a-InGaO (In:Ga = 3:1), O atom (neighbours In at 2.14 Å (which has 4 O), In at 2.21 Å (6 O), In at 2.27 Å (5 O), In at 2.27 Å (6 O); 2.16 Å from the defect) at an O vacancy (charge +2; the missing O was bonded to 3 In and 1 Ga; nearest metals In at 2.1 Å, In at 2.2 Å, In at 2.6 Å, Ga at 2.6 Å and In at 3.6 Å)
functional: r²SCAN ΔSCF
remark: not checked against measurements; a learned potential made the glass; without the cell's charged background, about 0.2 eV higher per unit of positive charge
O 1s XPS binding energy shift vs. the mean over O atoms in the defect-free film: 0.57 eV

near-interface H interstitial in SiO2/Si(111), 5.3 Å into the amorphous SiO2 from interface 2, bonded to 1 O at charge +1, bonded to 1 Si at charge -1, Fermi level at the VBM of Si, against H2 molecules
functional: r²SCAN
remark: one site in one model; its depth differs with its charge; not checked against measurements
defect formation energy in charge state +1: 1.22 eV